{"compound": "aqueous oxidation of the Si-Si bond of SiH-Si at a corner of a ten-atom cage cut from silicon and capped with H, as on a (111) face (a cluster model of silicon) by HO2⁻", "system": "explicit solvation by 3 extra waters, 1 molar etchant, oxidation in more than one elementary step", "method": "r2SCAN-D4/SMD//B3LYP-D4", "remark": "this method missed its lab check; the change with temperature is unreliable", "common logarithm of the transition-state theory (TST) rate per bond per second in 1 molar etchant at 80 °C": 6.4}